Calculated properties

We ran PBE0-D3(BJ) on gaseous YCp2(SiMe3) and found that its closest Y-C separation between the central atom and its ligands is 2.613 Å, its r$_{max}$(Y–C), central atom to ligand is 2.621 Å, its central-atom-to-ligand Y-Si distance is 2.922 Å, its IAO charge on the central Y is 1.16 e and its q(Y) of the central atom from Bader analysis is 1.88 e.